Formula; Space group; System; Method; Remark; Result; experiment
Y2PdGa; P4/mmm; (110) surface, d_slab = 12.4 Å; r²SCAN; -; "⟨d_NN⟩ 2.963 angstrom; height difference between the highest and lowest nuclei in the film 10.15 angstrom; minimum interatomic distance 2.810 angstrom"; -
hexagonal TiB2; -; (10-11) surface, d_slab = 6.1 Å; HSE12s; -; work function 4.48 eV; TiB2 (P6/mmm): work function = 3.95 eV (Richardson constant A = 35 A/cm2/K2, thermionic emission)
La8CuSn2; P-1; -; PBEsol; -; theoretical band-gap energy 0.00 eV; -
Sc3CoAu2; P4/mmm; -; PBEsol+DMFT; -; "largest screened d-shell local moment in the paramagnetic phase 0.327 Bohr magnetons; maximum equal-time d-shell moment 1.458 Bohr magnetons"; -
ordered In0.125Ga0.875; I4/mmm; -; PET-OMat-S (machine-learned potential); doubtful: it relaxed to a cell whose proportions differ from the given one's by over 8%; "Hill shear modulus 11.84 GPa; modulus of elasticity (Hill average) 32.70 GPa; C11 94.77 GPa; C12 55.87 GPa; C13 9.72 GPa; C33 83.66 GPa"; -
BiVO4; Pbcn; -; r²SCAN; -; ΔE_f -2.14 eV atom⁻¹; -
Mg3IrAu2; P4/mmm; (110) surface, d_slab = 8.8 Å; PET-OMat-S (machine-learned potential); -; surface formation energy 1.12 J/m2; -
MgCdZn4S2Se4; P1; -; PBEsol; -; conduction-band effective mass 0.12 mₑ; -
six-layer hexagonal BaRuO3; -; barium-site strontium (Sr_Ba) (site 1 of 2), 1 of 6 replaced; HISS; -; density of electronic states g(E) within roughly 0.4 eV on either side of the Fermi level 0.187 states/eV per atom; -
V3Pd4; Cmmm; palladium-site platinum (Pt_Pd) (15-fold site), 1 of 16 replaced; HSE06; -; density of electronic states g(E) within roughly 0.4 eV on either side of the Fermi level 0.684 states/eV per atom; -
Sn5Se4; P21/c; (010) surface, 5.7 Å film; r²SCAN; -; theoretical band-gap energy 0.00 eV; -
MgTi4S8; R-3m; sulfur-site phosphorus (P_S) (3-fold site), 1 of 32 replaced; vdW-DF3-opt1; -; density of electronic states g(E) within roughly 0.4 eV on either side of the Fermi level 0.452 states/eV per atom; -